DFT results

The ($\mathrm{Ge_{Zr}}$ + $\mathrm{Ge_{Zr}}$) complex in baddeleyite (zirconium(IV) oxide) (charge +1, spin 1/2, about Ci symmetry, nucleus: Zr with 7 O at 2.02 to 2.72 Å, 2.72 Å from the atom with the most spin, mean of 2 alike) was studied in PBEsol on HSE06 geometries, where its ⁹¹Zr quadrupole coupling constant C$_Q$ equals -54.6 MHz and its spin density integrated over the atom's Voronoi cell equals -0.001 electrons.

Within HSE06 hybrid DFT, F on O's site next to F on O's site in HfZrO4 in Pc (polar orthorhombic phase, Hf and Zr in alternate (001) planes, charge +1, spin 1/2, on the O site with 1 Hf and 2 Zr at a mean 2.11 Å and the O site with 2 Hf and 1 Zr at a mean 2.11 Å, about C1 symmetry, nucleus: Zr with 5 O at 2.13 to 2.22 Å and 2 F at 2.18 to 2.33 Å, with the most spin) (remark: not checked against measurements; this charge is never the stable one; the sign means little, as η is near 1) is found to have a ⁹¹Zr quadrupole coupling constant C$_Q$ of 48.3 MHz and an electric field gradient asymmetry parameter of 0.97.